r2SCAN run on Y2Zr3O9 (P1) finished: calculated density = 5.67 g cm⁻³, atomisation energy per atom = 7.41 eV per atom
r2SCAN run on LaZn5 (P6/mmm) finished: calculated density = 7.22 g cm⁻³, energy above the lowest-energy combination of other phases = 1 meV atom⁻¹, atomisation energy per atom = 2.23 eV per atom, N(EF) = 0.34 per eV per atom
r2SCAN run on ScPb (P4/mmm) finished: calculated density = 8.58 g cm⁻³, energy above the lowest-energy combination of other phases = 97 meV atom⁻¹, atomisation energy per atom = 3.85 eV per atom, N(EF) = 0.48 per eV per atom
r2SCAN+rVV10 run on TiGePo (I4/mmm) finished: calculated density = 8.01 g cm⁻³, energy above the lowest-energy combination of other phases = 73 meV atom⁻¹, atomisation energy per atom = 4.24 eV per atom, N(EF) = 0.12 per eV per atom
r2SCAN run on Na2W2O7 (Cmce) finished: calculated density = 5.53 g cm⁻³, energy above the lowest-energy combination of other phases = -3 meV atom⁻¹, atomisation energy per atom = 5.79 eV per atom
r2SCAN run on RhAuBi4 (P4/mmm) finished: calculated density = 11.74 g cm⁻³, energy above the lowest-energy combination of other phases = 36 meV atom⁻¹, atomisation energy per atom = 3.08 eV per atom, N(EF) = 0.34 per eV per atom
r2SCAN+rVV10 run on SrSnF4 (P4/nmm) finished: calculated density = 5.10 g cm⁻³, atomisation energy per atom = 4.85 eV per atom
r2SCAN run on Ti6VC (R3m) finished: calculated density = 4.75 g cm⁻³, atomisation energy per atom = 5.25 eV per atom, N(EF) = 0.992 per eV per atom
r2SCAN run on In2TeBr (R-3m) finished: calculated density = 5.57 g cm⁻³, energy above the lowest-energy combination of other phases = 154 meV atom⁻¹, atomisation energy per atom = 2.57 eV per atom, N(EF) = 0.51 per eV per atom
r2SCAN run on strontium gallium tantalate (Sr2GaTaO6) (I4/m) finished: calculated density = 7.07 g cm⁻³, energy above the lowest-energy combination of other phases = -35 meV atom⁻¹, atomisation energy per atom = 6.19 eV per atom
PBE run on Li2MgIrSi (R3m) finished: calculated density = 5.97 g cm⁻³, atomisation energy per atom = 3.78 eV per atom, N(EF) = 0.17 per eV per atom
r2SCAN run on Zr2SeS2 (Cc) finished: calculated density = 5.12 g cm⁻³, energy above the lowest-energy combination of other phases = 37 meV atom⁻¹, atomisation energy per atom = 5.70 eV per atom, N(EF) = 0.45 per eV per atom
r2SCAN run on Pt2O3F2 (C2/c) finished: calculated density = 10.23 g cm⁻³, energy above the lowest-energy combination of other phases = 91 meV atom⁻¹, atomisation energy per atom = 3.92 eV per atom, N(EF) = 0.13 per eV per atom
r2SCAN run on NaAu5Ga3 (C2) finished: calculated density = 10.47 g cm⁻³, atomisation energy per atom = 3.17 eV per atom, N(EF) = 0.216 per eV per atom
r2SCAN run on Ti2Os (I4/mmm) finished: calculated density = 10.33 g cm⁻³, atomisation energy per atom = 6.36 eV per atom, N(EF) = 1.04 per eV per atom
r2SCAN+rVV10 run on Sb3AsO6 (P-1) finished: calculated density = 5.22 g cm⁻³, energy above the lowest-energy combination of other phases = 40 meV atom⁻¹, atomisation energy per atom = 4.23 eV per atom